First-principles data

[DFT-r2SCAN] hexagonal B6O3N4 in P-62m, (10-11) facet: γ_surf = 1.85 J m⁻²
[DFT-r2SCAN] Mn2AgAl in P4/mmm: maximum local magnetic moment = 3.87 μ_B, volume magnetization μ_0M = 0.00 T, abs(P(E_F)) = 0.00 %, energy of the lowest non-ferromagnetic order relative to the ferromagnetic state = -87 meV per magnetic atom
[rev-vdW-DF2] rhombohedral barium lead arsenide BaPb2As2 in R-3m: calculated ΔE (lowest direct gap − fundamental gap, free-standing 1L) = 0.00 eV, monolayer ionization potential = 3.94 eV, vacuum-level shift from one side of a freestanding layer to the other = 0.00 eV, calculated bandgap difference ΔE_g (isolated layer minus bulk crystal) = 0.54 eV, total magnetic moment per area of an isolated single layer = 0 μB per nm²
[r2SCAN+rVV10] monoclinic Sr3As2S6 in C2/c, (20-1) facet: EA (semi-local DFT) = 3.44 eV, ionization energy (IE) calculated with a semilocal XC functional = 4.85 eV
[DFT-r2SCAN] monoclinic manganese iron antimonide Mn4FeSb4 in C2/m: maximum local magnetic moment = 3.79 μ_B, volume magnetization μ_0M = 0.00 T, abs(P(E_F)) = 0.00 %, energy of the lowest non-ferromagnetic order relative to the ferromagnetic state = -23 meV per magnetic atom
[G₀W₀@r2SCAN (with r2SCAN's spin-orbit coupling added)] monoclinic Ag2Al2TeS3 in C2: calculated spin-orbit-corrected G0W0 minimum direct gap = 2.92 eV, lowest direct bandgap relative to the fundamental bandgap (one-shot GW with spin-orbit interaction) = 0.05 eV
[r2SCAN+rVV10] trigonal Mg-Bi compound Mg4Bi3 in P-3m1: mean atomic volume = 28.8 Å³ per atom
[r2SCAN+rVV10] orthorhombic CuHgBeAlTe4 in P2221, (110) facet: γ_surf = 0.51 J m⁻²
[DFT-r2SCAN] monoclinic copper gallium sulfide Cu2GaS3 in Cc, (31-1) facet: E_ads of CO (r2SCAN) = -0.58 eV
[DFT-PBEsol] CaScHf2ON3 in P4/nmm, (001) surface: γ_surf = 0.36 J m⁻²
[DFT-PBEsol] orthorhombic Ca2ZnGeO5 in Pnma: shear modulus μ = 40 GPa, E-modulus = 105 GPa
[r2SCAN+rVV10] PbLaS in Pmmn, (001) surface: γ_surf = 0.77 J m⁻²